Simulation summary

When O5 Se1 Tl12 (space group C2/m) is calculated with r²SCAN+rVV10, the nearest neighbours (Tl–O) is 2.52 Å and the nearest neighbours (Tl–Se) is 2.93 Å.

We ran r2SCAN on Cr4 Sc1 Zr1 (space group I-4m2) and found that its interband ε2 (3 eV) is 16 and its interband ε2 (5 eV) is 8.8.

We ran r2SCAN on La2Ru (space group Pnma) and found that its bulk modulus is 47 GPa.

When Cu1 F9 Tl3 Zn2 (space group C2/m) is calculated with HSE06, the theoretical band gap is 3.16 eV.

When ScNi4Zn (space group F-43m) is calculated with r2SCAN, the formation energy is -0.38 eV per atom.

When Ir1 Zn6 (space group Cmmm) is calculated with r2SCAN, the mean Bader charge (Ir) is -1.20 e and the mean Bader charge (Zn) is 0.20 e.

We ran r²SCAN+U shifted to the HSE06 gap on CaUSi2O7 (space group C2) and found that its refractive index at long wavelengths is 1.74, its electronic permittivity is 3.03, its refractive index at 589 nm is 1.76, its birefringence at long wavelengths is 0.042, its birefringence at 589 nm is 0.045 and its Abbe number is 48.

When Cr1 K2 Pu1 S4 (space group P2/m) is calculated with r2SCAN, the sizes of spin moments (with spin-orbit coupling, Cr) is 3.04 μB, the sizes of spin moments (with spin-orbit coupling, Pu) is 4.44 μB and the net spin moment (with spin-orbit coupling) is 7.84 μB per formula unit.

When ordered TlIn0.5Ga0.5Cl3 (space group R-3) is calculated with r2SCAN, the r2SCAN gap without the coupling is 2.50 eV.

We ran r2SCAN on Mg2 O4 Sn1 (space group Pbam) and found that its mean electron effective mass is 0.34 electron masses.

We ran r2SCAN on Ag6 Au5 Sb1 (space group C2/m) and found that its interband ε2 (3 eV) is 6.9 and its interband ε2 (5 eV) is 4.1.

When C1 Te5 Y5 (space group C2/m) is calculated with r²SCAN+rVV10, the absorption of a small sphere in water (400 to 700 nm) is 8.0 μm²/μm³ and the absorption of a small sphere in water (700 to 1350 nm) is 1.7 μm²/μm³.